Simulation summary

Q: What does r2SCAN+rVV10//rev-vdW-DF2 give for the reaction CuO(Me-amd)* → Cu(Me-amd)* + O* on Cu(111) (Me-amd: N,N'-dimethylacetamidinate) (remark: the same calculation in rev-vdW-DF2 missed its lab check)?
A: The intrinsic activation energy of the surface step, from the adsorbed reactant is 0.84 eV.

Task: estimate the rev-vdW-DF2 result for the dissociation of adsorbed AlHF2 into adsorbed AlF2 and H on Mo(110) (remark: this method missed its lab check; a bond is so stretched that an adsorbate may be little more than its pieces).
Answer: intrinsic activation energy of the surface step, from the adsorbed reactant 0.02 eV

Task: estimate the RPBE//rev-vdW-DF2 result for CH3CH2CH3(ads) → CH3CH2CH2(ads) + H(ads) on HfSi(210) (Si termination, b < c < a setting) (remark: the reactant is unbound in this method, so this means little).
Answer: intrinsic activation energy of the surface step, from the adsorbed reactant 1.33 eV

Q: What does r2SCAN+rVV10//rev-vdW-DF2 give for the decomposition step of surface-bound cyclic CCCH2CH2CCHCH2CH to cyclic CCCH2CHCCHCH2CH plus adsorbed H on Ir(111) (remark: the same calculation in rev-vdW-DF2 missed its lab check)?
A: The intrinsic activation energy of the surface step, from the adsorbed reactant is 0.69 eV.

Task: estimate the RPBE//rev-vdW-DF2 result for SiH4* → SiH3* + H* on Rh(111) already carrying 9.9 × 10¹⁴ Si adatoms/cm² (1.01 nm² cell) (remark: the reactant is unbound in this method, so this means little).
Answer: intrinsic activation energy of the surface step, from the adsorbed reactant 0.36 eV

Task: estimate the RPBE//rev-vdW-DF2 result for decomposition of surface-bound Si3H8 to SiH3SiH2* and SiH3* on Ru/Si-terminated CsCl-type RuSi (110) (remark: an adsorbate has partly split; the barrier may be too low, as DFT didn't follow the whole path; it probably has a faster way to split).
Answer: intrinsic activation energy of the surface step, from the adsorbed reactant 1.13 eV

Task: estimate the r2SCAN+rVV10//rev-vdW-DF2 result for CH3C(CH2)(CH3)NH2* → CH3C(CH2)CH3* + NH2* on N/Ti-terminated TiN(100) (remark: the same calculation in rev-vdW-DF2 missed its lab check).
Answer: intrinsic activation energy of the surface step, from the adsorbed reactant 0.94 eV

Q: What does rev-vdW-DF2 give for the dissociation of adsorbed CH2NH2 into adsorbed CH2NH and H on Co(0001) (remark: this method missed its lab check)?
A: The intrinsic activation energy of the surface step, from the adsorbed reactant is 1.04 eV.

Q: What does optB88-vdW//rev-vdW-DF2 give for the reaction CHCCHCHCC* → CHCCH* + CHCC* on Si-terminated PtSi(011) (axes b < a < c) (remark: the same calculation in rev-vdW-DF2 missed its lab check)?
A: The intrinsic activation energy of the surface step, from the adsorbed reactant is 2.26 eV.

Task: estimate the optB88-vdW//rev-vdW-DF2 result for the dissociation of adsorbed CH2CCHC into adsorbed CHCCHC and H on Ru(0001) (remark: the same calculation in rev-vdW-DF2 missed its lab check).
Answer: intrinsic activation energy of the surface step, from the adsorbed reactant 0.54 eV

Task: estimate the r2SCAN+rVV10//rev-vdW-DF2 result for Al(CH3)3Cl(ads) → Al(CH3)2Cl(ads) + CH3(ads) on Al-terminated theta-CuAl2(001) (remark: the same calculation in rev-vdW-DF2 missed its lab check; the saddle has no imaginary mode on a rigid slab; an earlier saddle may be higher).
Answer: intrinsic activation energy of the surface step, from the adsorbed reactant 0.36 eV

Q: What does optB88-vdW//rev-vdW-DF2 give for CH3F* → CH3* + F* on the Si-terminated tetragonal MoSi2(112) surface (remark: the same calculation in rev-vdW-DF2 missed its lab check; a structure isn't fully relaxed)?
A: The intrinsic activation energy of the surface step, from the adsorbed reactant is 0.48 eV and the transition-state energy referenced to the vapor-phase reactant is 0.21 eV.